DFT results

formula & method & remark & result \\
\hline
melt-quenched amorphous Se-Ge-Sb (15 at.% Ge and 10 at.% Sb, balance Se) & r²SCAN with HSE06's shift & a learned potential made the glass; this method failed a lab check: Tauc gap, between like materials & calculated Tauc gap 1.48 eV \\
melt-quenched amorphous aluminum hafnium titanium oxide (Al0.39Hf0.33Ti0.28O1.805) & r²SCAN with HSE06's shift & a learned potential made the glass & calculated Tauc gap 4.44 eV; refractive index at 633 nm 2.054 \\
amorphous Si20Ge18Te62 & r²SCAN with HSE06's shift & a learned potential made the glass; this method failed a lab check: Tauc gap, between like materials & calculated Tauc gap 0.820 eV \\
melt-quenched amorphous Se-Sb-Ge (35 at.% Sb and 8 at.% Ge, balance Se) & r²SCAN with HSE06's shift & a learned potential made the glass; this method failed a lab check: Tauc gap, between like materials & calculated Tauc gap 1.18 eV \\
amorphous Al63Mg37 oxide & r²SCAN with HSE06's shift & a learned potential made the glass & calculated Tauc gap 4.95 eV; refractive index at 633 nm 1.661 \\
melt-quenched amorphous Se-Si-Ag (25 at.% Si and 21 at.% Ag, balance Se) & r²SCAN with HSE06's shift & a learned potential made the glass; this method failed a lab check: Tauc gap, between like materials & calculated Tauc gap 1.87 eV \\
melt-quenched amorphous Ti-doped ZrO2 (14 cation % Ti) & r²SCAN with HSE06's shift & a learned potential made the glass & calculated Tauc gap 4.55 eV; refractive index at 633 nm 2.196 \\
amorphous Hf52La25Si23 oxide & r²SCAN with HSE06's shift & a learned potential made the glass & calculated Tauc gap 5.81 eV; refractive index at 633 nm 1.951 \\
melt-quenched amorphous hafnium zirconium aluminum oxide (Hf0.66Zr0.22Al0.12O1.94) & r²SCAN with HSE06's shift & a learned potential made the glass & calculated Tauc gap 5.26 eV; refractive index at 633 nm 2.101 \\
melt-quenched amorphous tantalum bismuth oxide (Ta0.67Bi0.33O2.17) & r²SCAN with HSE06's shift & a learned potential made the glass & calculated Tauc gap 4.29 eV; refractive index at 633 nm 2.184 \\
melt-quenched amorphous Te-Si-Sb (21 at.% Si and 13 at.% Sb, balance Te) & r²SCAN with HSE06's shift & a learned potential made the glass; this method failed a lab check: Tauc gap, between like materials & calculated Tauc gap 0.998 eV \\
melt-quenched amorphous silicon zirconium aluminum titanium oxide (Si0.57Zr0.17Al0.14Ti0.12O1.93) & r²SCAN with HSE06's shift & a learned potential made the glass & calculated Tauc gap 4.47 eV; refractive index at 633 nm 1.680 \\
melt-quenched amorphous zirconium strontium oxide (Zr0.6Sr0.4O1.6) & r²SCAN with HSE06's shift & a learned potential made the glass & calculated Tauc gap 5.29 eV; refractive index at 633 nm 2.001 \\
amorphous Si94Al6 oxynitride with 83% N & r²SCAN with HSE06's shift & a learned potential made the glass & calculated Tauc gap 4.80 eV; refractive index at 633 nm 1.974 \\
amorphous Ta60Pb40 oxide & r²SCAN with HSE06's shift & a learned potential made the glass & calculated Tauc gap 4.22 eV; refractive index at 633 nm 2.176 \\
melt-quenched amorphous Se-Ge-Te-As (15 at.% Ge, 14 at.% Te and 7 at.% As, balance Se) & r²SCAN with HSE06's shift & a learned potential made the glass; this method failed a lab check: Tauc gap, between like materials & calculated Tauc gap 1.36 eV \\
melt-quenched amorphous Ge-Se-As (32 at.% Se and 24 at.% As, balance Ge) & r²SCAN with HSE06's shift & a learned potential made the glass; this method failed a lab check: Tauc gap, between like materials & calculated Tauc gap 0.816 eV \\
melt-quenched amorphous SiSrON (31.9 at.% Si, 10.1 at.% Sr, 26.1 at.% O and 31.9 at.% N) & r²SCAN with HSE06's shift & a learned potential made the glass & calculated Tauc gap 4.69 eV; refractive index at 633 nm 1.807 \\
melt-quenched amorphous AlSrON (25.7 at.% Al, 21.9 at.% Sr, 36.1 at.% O and 16.2 at.% N) & r²SCAN with HSE06's shift & a learned potential made the glass & calculated Tauc gap 3.49 eV; refractive index at 633 nm 1.883 \\
melt-quenched amorphous hafnium niobium oxide (Hf0.7Nb0.3O2.15) & r²SCAN with HSE06's shift & a learned potential made the glass & calculated Tauc gap 4.26 eV; refractive index at 633 nm 2.151 \\
melt-quenched amorphous S-Ge-Te (21 at.% Ge and 18 at.% Te, balance S) & r²SCAN with HSE06's shift & a learned potential made the glass; this method failed a lab check: Tauc gap, between like materials & calculated Tauc gap 1.35 eV \\
melt-quenched amorphous Se-Ge-As (25 at.% Ge and 9 at.% As, balance Se) & r²SCAN with HSE06's shift & a learned potential made the glass; this method failed a lab check: Tauc gap, between like materials & calculated Tauc gap 1.66 eV \\
melt-quenched amorphous IWO (In:W = 85:15) & r²SCAN with HSE06's shift & a learned potential made the glass & calculated Tauc gap 3.03 eV; refractive index at 633 nm 2.119 \\
melt-quenched amorphous tantalum hafnium zirconium oxide (Ta0.46Hf0.36Zr0.18O2.23) & r²SCAN with HSE06's shift & a learned potential made the glass & calculated Tauc gap 4.72 eV; refractive index at 633 nm 2.148 \\
melt-quenched amorphous AlZrON (29.4 at.% Al, 10.9 at.% Zr, 47.8 at.% O and 12 at.% N) & r²SCAN with HSE06's shift & a learned potential made the glass & calculated Tauc gap 4.24 eV; refractive index at 633 nm 1.967 \\
melt-quenched amorphous Ge-S-As-Te (25 at.% S, 22 at.% As and 16 at.% Te, balance Ge) & r²SCAN with HSE06's shift & a learned potential made the glass; this method failed a lab check: Tauc gap, between like materials & calculated Tauc gap 0.779 eV \\
amorphous Hf57Ta43 oxide & r²SCAN with HSE06's shift & a learned potential made the glass & calculated Tauc gap 5.01 eV; refractive index at 633 nm 2.069 \\
melt-quenched amorphous zirconium aluminum lanthanum titanium oxide (Zr0.36Al0.26La0.26Ti0.12O1.74) & r²SCAN with HSE06's shift & a learned potential made the glass & calculated Tauc gap 4.63 eV; refractive index at 633 nm 2.049 \\
melt-quenched amorphous tantalum germanium oxide (Ta0.52Ge0.48O2.26) & r²SCAN with HSE06's shift & a learned potential made the glass & calculated Tauc gap 4.91 eV; refractive index at 633 nm 1.910 \\
melt-quenched amorphous silicon boron magnesium oxide (Si0.5B0.39Mg0.11O1.695) & r²SCAN with HSE06's shift & a learned potential made the glass & calculated Tauc gap 7.54 eV; refractive index at 633 nm 1.472 \\
melt-quenched amorphous silicon yttrium oxide (Si0.9Y0.1O1.95) & r²SCAN with HSE06's shift & a learned potential made the glass & calculated Tauc gap 6.63 eV; refractive index at 633 nm 1.521 \\
melt-quenched amorphous HZO (Hf:Zr = 57:43) & r²SCAN with HSE06's shift & a learned potential made the glass & calculated Tauc gap 5.18 eV; refractive index at 633 nm 2.161 \\